Calculated properties

Q: What does PET-OMat-S (machine-learned potential) give for the (110) surface of WN in Pm-3m (12.5 Å film)?
A: The surface energy is 2.93 J/m².

Q: What does PBEsol give for the (001) surface plane of NaCl-type gallium phosphide (10.2 Å film)?
A: The surface energy is 0.48 J/m².
As measured, GaP (zinc-blende, F-43m) has a surface energy of 1.9 J/m² ((110) face).

Task: estimate the r2SCAN result for the (100) surface of Pt5NiGeSi2 in I-4m2 (5.8 Å film) (remark: doubtful: the cell's symmetry or starting geometry may have kept it from a lower structure).
Answer: surface energy 1.55 J/m²

Task: estimate the vdW-DF-C09 result for the (110) surface of HfPdCu in P4/mmm (9.5 Å film) (remark: doubtful: it includes the strain energy of another functional's geometry).
Answer: surface energy 2.10 J/m²

Task: estimate the r2SCAN result for the (001) surface plane of ScNbB3 in Cmcm (9.3 Å film).
Answer: surface energy 3.30 J/m²

Task: estimate the BEEF-vdW result for the (100) surface of MgCd4Se5 in I-4 (9.6 Å film) (remark: doubtful: it includes the strain energy of another functional's geometry).
Answer: surface energy 0.61 J/m²

Task: estimate the HSE12s result for the (100) surface plane of Ni4Cu3Al in I4/mmm (7.2 Å film) (remark: doubtful: it includes the strain energy of another functional's geometry).
Answer: surface energy 1.79 J/m²

Task: estimate the HSE06 result for the (110) surface plane of ordered In0.5Ga0.5Sb in Pmc21 (7.7 Å film) (remark: doubtful: it includes the strain energy of another functional's geometry).
Answer: surface energy 0.38 J/m²

Q: What does MACE-MPA-0 (machine-learned potential) give for the (010) surface plane of ordered In0.6Ga0.4P0.4As0.6 in Cm (6.2 Å film)?
A: The surface energy is 0.53 J/m².

Q: What does MACE-MPA-0 (machine-learned potential) give for the (10-10) surface plane of CaMgPt2Al2 in P-3m1 (7.6 Å film)?
A: The surface energy is 1.42 J/m².

Task: estimate the rVV10 result for the (100) surface of TaPd in P4/nmm (4.9 Å film) (remark: doubtful: it includes the strain energy of another functional's geometry).
Answer: surface energy 2.60 J/m²

Task: estimate the HSE06 result for the (110) surface plane of WNi2 in Immm (6.4 Å film) (remark: doubtful: it includes the strain energy of another functional's geometry).
Answer: surface energy 2.71 J/m²

Q: What does PBEsol give for the (10-10) surface plane of Hf2AlC MAX phase (14.0 Å film)?
A: The surface energy is 2.64 J/m².

Task: estimate the HSE06 result for the (10-10) surface plane of Cs2ThI6 in P-3m1 (7.2 Å film).
Answer: surface energy 0.05 J/m²

Task: estimate the HSE06 result for the (100) surface plane of HfPtPdCu in I-4m2 (4.0 Å film) (remark: doubtful: it includes the strain energy of another functional's geometry).
Answer: surface energy 2.00 J/m²

Task: estimate the r²SCAN+rVV10 result for the (11-20) surface plane of KZnP in P-6m2 (12.1 Å film).
Answer: surface energy 0.71 J/m²

Q: What does mBEEF give for the (110) surface of TiCoNiCu in P4mm (8.4 Å film) (remark: doubtful: it includes the strain energy of another functional's geometry)?
A: The surface energy is 1.90 J/m².

Q: What does PET-OMat-S (machine-learned potential) give for the (100) surface plane of Ta3Pd in Cmmm (8.6 Å film)?
A: The surface energy is 2.50 J/m².

Task: estimate the r²SCAN+SOC result for the (010) surface plane of KCaBrI2 in P21/m (9.1 Å film) (remark: doubtful: it includes the strain energy of another functional's geometry).
Answer: surface energy 0.21 J/m²

Q: What does MACE-MPA-0+D3(BJ) (machine-learned potential) give for the (100) surface plane of germanium dioxide (GeO2) in Pnma (7.2 Å film)?
A: The surface energy is 1.40 J/m².

Task: estimate the BLYP result for the (11-20) surface plane of CrMo2CN2 in P-6m2 (4.2 Å film) (remark: doubtful: it includes the strain energy of another functional's geometry).
Answer: surface energy 2.19 J/m²

Task: estimate the HSE06 result for the (010) surface plane of Ni2Cu in C2/c (8.6 Å film) (remark: doubtful: it includes the strain energy of another functional's geometry).
Answer: surface energy 1.40 J/m²

Task: estimate the HISS result for the (100) surface plane of Co2AgCu in I4/mmm (8.9 Å film) (remark: doubtful: it includes the strain energy of another functional's geometry).
Answer: surface energy 0.83 J/m²

Q: What does r2SCAN give for the (100) surface plane of CaPd2In7 in I4/mmm (9.2 Å film)?
A: The surface energy is 0.79 J/m².